We ran GGA-PBE on Ga4Cu3Ba in P4/mmm and found that its computed band-gap energy is 0.00 eV.
When L11 PtCo is calculated with GGA-PBEsol, the theoretical density is 16.16 g/cm³, the mean NN distance is 2.621 angstrom, the length of lattice vector a is 2.665 angstrom, the unit-cell parameter c is 12.73 angstrom and the smallest separation between any platinum atom and another atom is 2.621 angstrom. In the lab, PtCo (P4/mmm) shows a density of 15.7 g/cm³ (permanent-magnet alloy, 76.7 wt% Pt).
We ran mBJ on YGe2TaO6 in Fm-3m (lattice fixed to that of ScGe2TaO6) and found that its harmonic mean of the directional hole effective masses is 0.519 m_0.
When CoMnSr2O6 in P4/mmm is calculated with GGA-PBE, the formation energy from the elements is -1.97 eV atom⁻¹.
We ran GGA-PBEsol on BiBaSe2Br in I4mm and found that its formation energy from the elements is -1.05 eV atom⁻¹.
When Zn3CdO4 in Cm (uniaxially strained by +1% along [100]) is calculated with GGA-PBE, the harmonic mean of the directional hole effective masses is 0.228 m_0, the strain-induced change in total energy is 0.365 meV atom⁻¹ and the uniaxial stress σ (positive in tension) is 0.942 GPa.
We ran rSCAN on CdBa2HgO4 in P4/mmm and found that its computed band-gap energy is 0.00 eV.
When Bi3Sr4 in I-43d is calculated with LAK (remark: doubtful), the near-Fermi-level density of states (DOS, window half-width ≈ 0.4 eV) is 0.552 states/eV per atom.
When Ti3TaSi4 in Pmmm (uniaxially strained by +1.6% along [100]) is calculated with GGA-PBEsol, the near-Fermi-level density of states (DOS, window half-width ≈ 0.2 eV) is 0.594 states/eV per atom, the strain-induced change in total energy is 1.822 meV atom⁻¹ and the uniaxial stress σ (positive in tension) is 2.391 GPa.
When MnIrS4 in P21/c is calculated with LDA, the computed band-gap energy is 0.00 eV.
When CrWN2 in Pmm2 (+1.5% shear strain between [010] and [001]) is calculated with PET-OMAD-S (machine-learned potential), the strain-induced change in total energy is 1.027 meV atom⁻¹ and the shear stress σ_s is 2.224 GPa.
When AlSc5N6 in R3 is calculated with GGA-PBE, the harmonic mean of the directional hole effective masses is 0.406 m_0.
We ran GGA-PBE on GaInPAs in R3m (remark: doubtful: it includes the strain energy of another functional's geometry) and found that its formation energy from the elements is -0.29 eV atom⁻¹.
We ran PET-MAD-S 1.6 (machine-learned potential) on Ru3Hf3As2P in P-6 and found that its shear modulus (VRH average) is 85.51 GPa, its isotropic Young's modulus in the Voigt–Reuss–Hill (VRH) scheme is 222.0 GPa, its elastic stiffness c11 is 311.2 GPa, its elastic stiffness c12 is 116.6 GPa, its elastic stiffness c13 is 125.5 GPa and its elastic stiffness c33 is 290.5 GPa.
When In3GaSe4 in P3m1 (-1% uniaxial strain along [0001]) is calculated with PBE+D3(BJ), the cell volume per atom is 28.0 Å³/atom.
When MnMgTe2 in R3m is calculated with GGA-PBE (remark: not the ground state), the cell volume per atom is 33.2 Å³/atom.